r2SCAN run on chromium selenide Cr3Se4 (space group C2/m) finished: net magnetic moment μ = 1.43 μ_B/atom
r2SCAN run on CoPtAl2 intermetallic (space group P4/mmm) finished: net magnetic moment μ = 0.22 μ_B/atom
PBEsol run on TiCuAl2 intermetallic (space group Imm2) finished: net magnetic moment μ = 0.00 μ_B/atom
LAK run on magnesium zinc cobalt fluoride MgZnCo2F10 (space group C2) finished: net magnetic moment μ = 0.57 μ_B/atom
PBEsol run on lanthanum neodymium zirconium oxide LaNd3Zr4O14 (space group R-3m), -1.5% isotropic strain within the (11-20) plane finished: net magnetic moment μ = 0.41 μ_B/atom
PBEsol run on VSnS4, sheet, +0.75% biaxial strain in its plane finished: net magnetic moment μ = 0.11 μ_B/atom
r2SCAN run on CoAu3AgCd3 intermetallic (space group P4mm) finished: net magnetic moment μ = 0.24 μ_B/atom
PBEsol run on Co3Pd2Ni3 intermetallic (space group Pm) finished: net magnetic moment μ = 1.03 μ_B/atom
PW91 run on ruthenium bismuth iron oxide RuBiFe2O6 (space group R3) (remark: doubtful) finished: net magnetic moment μ = 0.10 μ_B/atom
r2SCAN run on Ni3Fe (space group P2/m) finished: net magnetic moment μ = 1.24 μ_B/atom; vs lab value: Ni3Fe (Cu3Au type, Pm-3m): saturation moment per atom 1.2 μB (0 K, ordered state)
PBE+U run on Ca2CoGe2O7 (space group P-421m) finished: net magnetic moment μ = 0.00 μ_B/atom
revPBE run on MoCoSi (space group F-43m), -3% biaxial strain in the (001) plane finished: net magnetic moment μ = 0.23 μ_B/atom
PBE run on MoVSSe3 (space group P3m1) finished: net magnetic moment μ = 0.13 μ_B/atom
rVV10+U run on YTiAl2O6 (space group I-42m), on the lattice of YLuAl2O6 finished: net magnetic moment μ = 0.10 μ_B/atom
LDA run on Co3NiSiSn (space group P3m1) finished: net magnetic moment μ = 0.00 μ_B/atom
PBE+U run on potassium nickel oxide K14Ni2O9 (space group P1) finished: net magnetic moment μ = 0.16 μ_B/atom
LDA run on strontium lead ruthenium oxide SrPbRu2O6 (space group P4/mmm) finished: net magnetic moment μ = 0.12 μ_B/atom
r2SCAN run on Fe3Pt4Ni5 (space group Pmmm), +2.4% uniaxial strain along [001], other dimensions held finished: net magnetic moment μ = 1.29 μ_B/atom
PBEsol run on FeGeSSe (space group Pmc21) (remark: not the ground state) finished: net magnetic moment μ = 0.90 μ_B/atom
PBE run on GdPtHgCd intermetallic (space group F-43m) finished: net magnetic moment μ = 1.79 μ_B/atom
LDA run on Fe2CoNi2 intermetallic (space group I4mm) finished: net magnetic moment μ = 1.60 μ_B/atom
r2SCAN run on calcium palladium vanadium oxide Ca2PdVO5 (space group P-1) finished: net magnetic moment μ = 0.06 μ_B/atom
mBJ run on manganese cadmium telluride MnCdTe2 (space group R3m), alternating spin-up and spin-down (10-11) planes finished: net magnetic moment μ = 0.00 μ_B/atom
PBEsol run on lanthanum dysprosium aluminum oxide LaDyAl2O6 (space group R32) finished: net magnetic moment μ = 0.50 μ_B/atom